DFT (r2SCAN) predicts that GaFe₃H in Pm-3m has a net moment of 1.50 μB/atom. DFT (r2SCAN) gives Bi₂InCl in R3m a net moment of 0.00 μB/atom. DFT-PBEsol predicts that Pd₃Te₄ in Pm-3m has a net moment of 0.00 μB/atom. DFT-PBEsol predicts that Rh₂KGe₂ in I4/mmm has a net moment of 0.00 μB/atom.